Calculated properties

The (11-20) surface of MgPb3S2Se2 (space group R3m) (4.1 Å film) was studied in hybrid DFT (HSE06), where its E_vac − E_CBM equals 2.64 eV.
K2TlBr3 (space group Immm) was studied in hybrid DFT (HSE06), where its heat of formation equals -1.61 eV/atom.